InNb6S8 in No. 147 was studied in r2SCAN, where its imaginary part of the interband dielectric function at 0.5 eV equals 2.1, its imaginary part of the interband dielectric function at 0.75 eV equals 2.6, its imaginary part of the interband dielectric function at 1 eV equals 3.8, its imaginary part of the interband dielectric function at 1.25 eV equals 11, its imaginary part of the interband dielectric function at 1.5 eV equals 18 and its imaginary part of the interband dielectric function at 2 eV equals 13. Within r2SCAN, MgZrAu6 in No. 12 is found to have an imaginary part of the interband dielectric function at 3 eV of 15 and an imaginary part of the interband dielectric function at 5 eV of 7.1.